Calculated properties

Within DFT (r2SCAN), Ta migration by the vacancy mechanism in NbC [Fm-3m] (on Nb's site, paired with a vacancy of Nb) (remark: not checked against measurements) is found to have an impurity–vacancy binding energy (positive if attractive) of 0.04 eV.

Cadmium diffusion by exchange with a vacancy in cubic OsAl [#221] (on Os's site, paired with a vacancy of Os) was studied in PBEsol on r²SCAN geometries (remark: not checked against measurements), where its impurity–vacancy binding energy (positive if attractive) equals 0.26 eV.

Osmium diffusion by exchange with a vacancy in cubic ruthenium monoaluminide [#221] (on Ru's site, paired with a vacancy of Ru) was studied in PBEsol on r²SCAN geometries (remark: not checked against measurements), where its impurity–vacancy binding energy (positive if attractive) equals 0.00 eV.

Silicon diffusion by exchange with a vacancy in trigonal Ni<sub>2</sub>Al<sub>3</sub> [#164] (on Al's site, paired with a vacancy of Al) was studied in RPBE on r²SCAN geometries (remark: not checked against measurements), where its impurity–vacancy binding energy (positive if attractive) equals 0.12 eV.

Bi migration by the vacancy mechanism in Mo3Si [Pm-3n] (on Mo's site, paired with a vacancy of Mo) was studied in DFT (r2SCAN) (remark: not checked against measurements), where its impurity–vacancy binding energy (positive if attractive) equals 2.25 eV.